## ZrSiO4 in I41/amd, Mn on Si's site
HSE06 results
remark: this method missed its lab check on levels
emission FWHM at 300 K for electron capture in charge state 0: 0.91 eV

## ordered In$_{0.5}$Al$_{0.5}$P in P$\bar{4}$m2, vanadium dopant on an aluminum site
HSE06 results
remark: this method missed its lab check on levels
full width at half maximum of the emission band at 300 K for hole capture at charge -1: 0.28 eV

## ordered In$_{0.125}$Al$_{0.875}$N in Cm, vanadium dopant on an indium site, alloy with ordered site occupancies
DD-RSH-CAM results
remark: this method missed its lab check on levels
emission FWHM at 300 K for electron capture in charge state +1: 0.71 eV

## YAl$_3$N$_4$ in Cm, vanadium dopant on an yttrium site, alloy with ordered site occupancies
HSE06 results
remark: this method missed its lab check on levels
emission FWHM at 300 K for electron capture in charge state +2: 0.65 eV

## ordered In$_{0.25}$Al$_{0.75}$As in P$\bar{4}$3m, rhodium dopant on an aluminum site (RhAl), alloy with ordered site occupancies
DD-RSH-CAM results
emission FWHM at 300 K for electron capture in charge state +1: 0.21 eV

## ordered Mg$_{0.75}$Cd$_{0.25}$Te in P$\bar{4}$3m, iridium dopant on a cadmium site (IrCd), alloy with ordered site occupancies
DD-RSH-CAM results
full width at half maximum of the emission band at 300 K for hole capture at charge -1: 0.33 eV

## ordered Sc$_{0.125}$Al$_{0.875}$N in Cm, silver dopant on an aluminum site (AgAl), ordered-alloy cell, site 2a, N coordination number 4, mean interatomic distance to these N atoms 1.91 Å
DD-RSH-CAM results
emission FWHM at 300 K for electron capture in charge state -1: 0.52 eV

## ordered AlSb$_{0.125}$As$_{0.875}$ in F$\bar{4}$3m, sodium dopant on an aluminum site (NaAl), site 16e of an ordered alloy, 4 As neighbours, ⟨d⟩ = 2.48 Å
DD-RSH-CAM results
emission FWHM at 300 K for electron capture in charge state -1: 0.26 eV

## rhombohedral BTO, rhodium dopant on a titanium site (RhTi)
HSE06 results
emission FWHM at 300 K for electron capture in charge state 0: 0.66 eV

## zinc-blende aluminium phosphide in F$\bar{4}$3m, niobium dopant on an aluminum site (NbAl)
DD-RSH-CAM results
emission FWHM at 300 K for electron capture in charge state +1: 0.26 eV

## ordered Ga$_{0.5}$Al$_{0.5}$Sb in P$\bar{4}$m2, platinum dopant on a gallium site (PtGa), alloy with ordered site occupancies
HSE06 results
remark: a lower state may be missing
emission FWHM at 300 K for electron capture in charge state 0: 0.19 eV

## cadmoselite (cadmium selenide), bismuth dopant on a selenium site (BiSe)
HSE06 results
remark: not checked against measurements
full width at half maximum of the emission band at 300 K for hole capture at charge -1: 0.31 eV

## sphalerite-type cadmium telluride, platinum interstitial defect (Pt$_{i}$)
HSE06 results
remark: a lower state may be missing; this method missed its lab check on levels
emission FWHM at 300 K for electron capture in charge state +1: 0.25 eV

## luzonite Ga$_{0.75}$Al$_{0.25}$As, molybdenum interstitial defect (Mo$_{i}$), alloy with ordered site occupancies
HSE06 results
remark: a lower state may be missing; this method missed its lab check on levels
full width at half maximum of the emission band at 300 K for hole capture at charge 0: 0.22 eV

## ordered Mg$_{0.5}$Zn$_{0.5}$O in Pmc2$_1$, nickel interstitial defect (Ni$_{i}$), alloy with ordered site occupancies
DD-RSH-CAM results
remark: a lower state may be missing; this method missed its lab check on levels
full width at half maximum of the emission band at 300 K for hole capture at charge +1: 0.82 eV

## ordered Ga$_{0.75}$Al$_{0.25}$P in P$\bar{4}$3m, tin dopant on a phosphorus site (SnP), alloy with ordered site occupancies
HSE06 results
remark: not checked against measurements
emission FWHM at 300 K for electron capture in charge state 0: 0.33 eV

## B-niobium(V) oxide in C2/c, potassium interstitial defect (K$_{i}$)
DD-RSH-CAM results
remark: a lower state may be missing; not converged with the cell's size; this method missed its lab check on levels
full width at half maximum of the emission band at 300 K for hole capture at charge 0: 0.62 eV

## cristobalite-like GeSe2 in I-42d, Rh on Ge's site
HSE06 results
emission FWHM at 300 K for electron capture in charge state 0: 0.31 eV

## ordered Mg$_{0.125}$Zn$_{0.875}$Se in F$\bar{4}$3m, nickel dopant on a magnesium site (NiMg), alloy with ordered site occupancies
HSE06 results
remark: this method missed its lab check on levels
full width at half maximum of the emission band at 300 K for hole capture at charge -1: 0.25 eV

## ordered Mg$_{0.25}$Zn$_{0.75}$Se in P$\bar{4}$3m, silver dopant on a magnesium site (AgMg), alloy with ordered site occupancies
HSE06 results
emission FWHM at 300 K for electron capture in charge state 0: 0.27 eV

## ordered AlSb$_{0.5}$As$_{0.5}$ in P$\bar{4}$m2, tin dopant on an arsenic site (SnAs), alloy with ordered site occupancies
DD-RSH-CAM results
remark: this method missed its lab check on levels
emission FWHM at 300 K for electron capture in charge state 0: 0.27 eV

## tungsten(VI) oxide in P2$_1$/c, beryllium dopant on a tungsten site (BeW)
DD-RSH-CAM results
remark: the carriers may be the host's own; a charge may not be stable
emission FWHM at 300 K for electron capture in charge state +2: 0.82 eV

## ordered Hf$_{0.5}$Zr$_{0.5}$O$_2$ in Cmmm, cerium dopant on a zirconium site (CeZr)
HSE06 results
remark: not checked against measurements
full width at half maximum of the emission band at 300 K for hole capture at charge -1: 0.73 eV